Simulation summary

crystal & space group & case & functional & maximum weight loss as P [%] \\
\hline
Th$_2$AsP$_2$ & P4/nmm, no. 129 & species: P, start: crystal & rev-vdW-DF2 & 10.3 \\